Computed values

compound	case	theory	remark	oxygen K-edge photoabsorption onset (defined by σ reaching 0.25 Mb) [eV]	center of gravity of the O K-edge absorption from 528 to 548 eV [eV]	photon energy at the only peak of the oxygen K-edge X-ray absorption spectrum [eV]
amorphous InGaZnO4	O atom (of a hydroxyl; neighbours Zn at 1.94 Å (which has 4 O), In at 2.09 Å (5 O); H at 0.972 Å; 0.97 Å from the defect) at interstitial H (charge +1; as a hydroxyl; nearest metals In at 2.6 Å, Ga at 2.7 Å, Zn at 2.7 Å, Zn at 2.8 Å and Ga at 3.0 Å), 1 eV broadening, energy scale calibrated to ZnO's measured peak	r2SCAN with a full core hole	such values missed their lab check; a learned potential made the glass	533.15	539.51	535.9